Computed values

Task: estimate the r2SCAN and HSE06 result for AlCr5Se8 (F-43m).
Answer: max. longitudinal piezo coefficient e 0.09 C/m2, piezoelectric coefficient d_33 maximized over crystal orientation 1.1 pC/N, max. shear d coefficient 2.0 pC/N, magnitude of the hydrostatic piezoelectric coefficient d_h 0.0 pC/N, longitudinal g_max 9.1 mV m/N and maximum k_t² 0.0 %

Q: What does r2SCAN + SOC give for Mg2AuGaSe4 (I-42m) (remark: The undoped crystal's own electrons and holes change the coefficient by 10 μV/K or more up to 10¹⁸ per cm³ at 900 K, and the second set's often at heavier doping and lower temperature too. Those values hang on the gap, and on giving electrons and holes the same relaxation time. r2SCAN usually makes a gap too narrow. HSE06 gives these bands a gap of 1.85 eV)?
A: The n_i at 900 K is 2.7e+16 cm^-3.

Task: estimate the r2SCAN meta-GGA result for Nb4NiSi (P4/mcc).
Answer: √⟨u_c²⟩ of Nb at 298 K 0.065 Å, u_rms,⊥c(Nb, 298 K) 0.062 Å, √⟨u_c²⟩ of Ni at 298 K 0.057 Å, u_rms,⊥c(Ni, 298 K) 0.063 Å, √⟨u_c²⟩ of Si at 298 K 0.058 Å and u_rms,⊥c(Si, 298 K) 0.065 Å

Task: estimate the r2SCAN meta-GGA result for Mg3Ni2Ga (Fd-3m).
Answer: ħω_ph at 50% of cumulative ρ(77 K) 18 meV

Task: estimate the r2SCAN meta-GGA result for TaMnCoAl (F-43m) (evaluated at temperature T = 300 K).
Answer: Λ_median of heat-carrying phonons 130 nm, median heat-carrier speed 3.5 km s⁻¹ and median τ_ph (heat carriers) 34 ps

Task: estimate the r2SCAN meta-GGA result for Rh2O3 (R-3c) (evaluated at temperature T = 300 K).
Answer: Λ_median of heat-carrying phonons 170 nm, median heat-carrier speed 3.7 km s⁻¹ and median τ_ph (heat carriers) 40 ps

Q: What does r2SCAN meta-GGA give for Y2CuB4O10 (P2_1/c) (evaluated at temperature T = 300 K)?
A: The wavenumber below which vibrational modes carry 50% of the heat current is 74 1/cm and the wavenumber below which vibrational modes carry 90% of the heat current is 280 1/cm.

Task: estimate the HSE06 hybrid DFT result for SrGaSbO5 (C2/c).
Answer: electronic part of the relative permittivity (ε_el) 3.36, refractive index n 1.83, optical anisotropy Δn 0.045, sub-bandgap reflectance 0.086 and electronic polarizability 11.3 Å³ per formula unit

Task: estimate the r2SCAN meta-GGA result for Mn4P6ON12 (I-43m).
Answer: formation energy per atom -0.8 eV per atom

Q: What does r2SCAN meta-GGA give for Tl2BeF4 (Pnma)?
A: The formation energy per atom is -2.6 eV per atom.

Task: estimate the r2SCAN meta-GGA result for the Fe(2p) photoemission peak of MnFeAl12 (Amm2) (reference: LaFePO, in space group 129).
Answer: E_B referred to the Fermi level 706.97 eV, chemical shift of the core level 0.17 eV, ΔBE (initial-state contribution) 0.09 eV and core-level shift due to final-state effects 0.08 eV

Q: What does r2SCAN meta-GGA give for SmBi2O4Cl (P4/mmm)?
A: The electron–LO-phonon coupling constant α_e is 1.54, the polaron binding energy E_pol (electron) is 72 meV, the e⁻ polaron eff. mass is 0.39 m_0, the α_h is 3.12, the hole-polaron binding energy E_b is 150 meV and the polaron mass for holes is 2.4 m_0.

Q: What does HSE06 hybrid DFT give for the Cu(2p3/2) photoemission peak of chalcopyrite CuAlS2?
A: The binding energy relative to the valence band maximum is 929.36 eV.

Q: What does r2SCAN meta-GGA give for ilmenite-type CdSnO3 (evaluated at temperature T = 300 K)?
A: The κ_L is 8.4 W m-1 K-1, the lattice thermal conductivity without isotope scattering is 8.5 W m-1 K-1, the phonon thermal conductivity for a grain size of 100 nm is 4.6 W m-1 K-1, the thermal diffusivity α (lattice only) is 3.3 mm²/s, the isochoric heat capacity Cv is 2.52 MJ/(m³ K) and the heat-capacity-weighted anharmonic phonon linewidth as a percentage of frequency is 1.7.

Task: estimate the HSE06 + SOC result for negative charge carriers (e⁻) in AuInSnSe3 (Cmcm).
Answer: Seebeck coefficient (1e+18 cm⁻³ doping, 600 K) -554 μV/K, Seebeck coefficient (1e+19 cm⁻³ doping, 600 K) -379 μV/K, Seebeck coefficient (1e+20 cm⁻³ doping, 600 K) -194 μV/K and Seebeck coefficient (1e+21 cm⁻³ doping, 600 K) -62 μV/K

Q: What does r2SCAN meta-GGA give for K2SrV4O12 (P4/nbm)?
A: The electronic part of the relative permittivity (ε_el) is 3.08, the lattice contribution to the permittivity ε_latt is 5.13, the refractive index n is 1.76, the optical anisotropy Δn is 0.094, the sub-bandgap reflectance is 0.075 and the electronic polarizability is 31.0 Å³ per formula unit.

Task: estimate the HSE06 + SOC result for negative charge carriers (e⁻) in Zn2SnO4 (Cmmm).
Answer: Seebeck coefficient (1e+18 cm⁻³ doping, 600 K) -400 μV/K, Seebeck coefficient (1e+19 cm⁻³ doping, 600 K) -210 μV/K and Seebeck coefficient (1e+20 cm⁻³ doping, 600 K) -68 μV/K

Q: What does r2SCAN+U give for stibivanite (VSb2O5) (C2/c) (evaluated at temperature T = 300 K)?
A: The cubic force at classical thermal amplitudes (% of harmonic) is 15, the four-phonon percentage of the total scattering rate of heat-carrying phonons is 19 and the off-diagonal contribution to lattice thermal conductivity in percent is 9.

Task: estimate the r2SCAN + SOC result for holes in ZnBe2S3 (Fdd2).
Answer: Seebeck coefficient (1e+18 cm⁻³ doping, 900 K) 736 μV/K, Seebeck coefficient (1e+19 cm⁻³ doping, 900 K) 538 μV/K, Seebeck coefficient (1e+20 cm⁻³ doping, 900 K) 342 μV/K and Seebeck coefficient (1e+21 cm⁻³ doping, 900 K) 159 μV/K

Task: estimate the r2SCAN+rVV10 and r2SCAN result for Mg3TeSe2 (Cc) (remark: signs depend on the cell's orientation).
Answer: piezoelectric tensor component e31 0.12 C/m2, piezoelectric tensor component e32 0.12 C/m2, piezoelectric tensor component e33 -0.24 C/m2 and piezoelectric tensor component e35 0.00 C/m2

Q: What does r2SCAN meta-GGA give for NaCa4(BO3)3 (Ama2)?
A: The formation energy per atom is -3.0 eV per atom.

Q: What does r2SCAN meta-GGA give for Nb3B3C (Cmcm)?
A: The bulk resistivity at room temperature is 29 μΩ cm.

Q: What does r2SCAN meta-GGA give for MgHgS2 (R3m) (at 300 K)?
A: The cubic force at classical thermal amplitudes (% of harmonic) is 26, the four-phonon percentage of the total scattering rate of heat-carrying phonons is 31 and the off-diagonal contribution to lattice thermal conductivity in percent is 3.

Q: What does HSE06 + SOC give for holes in monoclinic ScOF?
A: The Seebeck coefficient (1e+18 cm⁻³ doping, 600 K) is 825 μV/K, the Seebeck coefficient (1e+19 cm⁻³ doping, 600 K) is 626 μV/K, the Seebeck coefficient (1e+20 cm⁻³ doping, 600 K) is 428 μV/K and the Seebeck coefficient (1e+21 cm⁻³ doping, 600 K) is 234 μV/K.

Task: estimate the PBEsol + SOC result for Ba4RhAuZn2 (P-6m2).
Answer: unscreened plasma frequency 1.8 eV, v_F,rms 0.34 ×10⁶ m/s, density of states at the Fermi level for both spins 0.37 per eV per atom, λ_ep 0.17, transport electron-phonon coupling constant 0.18 and λ_tr-weighted median phonon energy 8.1 meV

Task: estimate the HSE06 + SOC result for holes in RbOH·H2O (Cmc2_1) (remark: The holes are so heavy that they may hop rather than move in bands, which the calculation assumes).
Answer: Seebeck coefficient (1e+18 cm⁻³ doping, 300 K) 845 μV/K, Seebeck coefficient (1e+19 cm⁻³ doping, 300 K) 647 μV/K, Seebeck coefficient (1e+20 cm⁻³ doping, 300 K) 449 μV/K and Seebeck coefficient (1e+21 cm⁻³ doping, 300 K) 255 μV/K

Q: What does r2SCAN + SOC give for holes in LiIn(IO3)4 (P-1) (remark: The holes are so heavy that they may hop rather than move in bands, which the calculation assumes)?
A: The Seebeck coefficient (1e+18 cm⁻³ doping, 600 K) is 756 μV/K, the Seebeck coefficient (1e+19 cm⁻³ doping, 600 K) is 557 μV/K, the Seebeck coefficient (1e+20 cm⁻³ doping, 600 K) is 360 μV/K and the Seebeck coefficient (1e+21 cm⁻³ doping, 600 K) is 166 μV/K.

Task: estimate the r2SCAN meta-GGA result for maximum microcline (KAlSi3O8).
Answer: frequency of the most intense IR-active phonon 1041 1/cm, integrated molar absorption coefficient of the strongest IR band 1800 km/mol, total IR intensity 8790 km/mol and max. polar LO freq. 1206 1/cm

Q: What does r2SCAN + SOC give for negative charge carriers (e⁻) in MgTa2O6 (P321)?
A: The Seebeck coefficient (1e+18 cm⁻³ doping, 900 K) is -776 μV/K, the Seebeck coefficient (1e+19 cm⁻³ doping, 900 K) is -578 μV/K, the Seebeck coefficient (1e+20 cm⁻³ doping, 900 K) is -380 μV/K and the Seebeck coefficient (1e+21 cm⁻³ doping, 900 K) is -187 μV/K.

Task: estimate the r2SCAN + SOC result for negative charge carriers (e⁻) in Bi3SbTe6 (R-3m) (remark: The undoped crystal's own electrons and holes change the coefficient by 10 μV/K or more up to 10¹⁹ per cm³ at 300 K, up to 10¹⁹ at 600 K and up to 10²⁰ at 900 K, and the second set's often at heavier doping and lower temperature too. Those values, of which some even have their sign reversed, hang on the gap, and on giving electrons and holes the same relaxation time. r2SCAN usually makes a gap too narrow. HSE06 gives these bands a gap of 0.12 eV).
Answer: Seebeck coefficient (1e+18 cm⁻³ doping, 900 K) 8 μV/K, Seebeck coefficient (1e+19 cm⁻³ doping, 900 K) -9 μV/K, Seebeck coefficient (1e+20 cm⁻³ doping, 900 K) -98 μV/K and Seebeck coefficient (1e+21 cm⁻³ doping, 900 K) -77 μV/K

Task: estimate the r2SCAN meta-GGA result for NbO2 (P-1) (at 300 K).
Answer: cutoff frequency for 50% of the phonon heat transport in 100 nm grains 90 1/cm and cutoff frequency for 90% of the phonon heat transport in 100 nm grains 232 1/cm

Q: What does r2SCAN + SOC give for negative charge carriers (e⁻) in K3(B12H12)I (R-3m)?
A: The Seebeck coefficient (1e+18 cm⁻³ doping, 300 K) is -386 μV/K, the Seebeck coefficient (1e+19 cm⁻³ doping, 300 K) is -197 μV/K and the Seebeck coefficient (1e+20 cm⁻³ doping, 300 K) is -61 μV/K.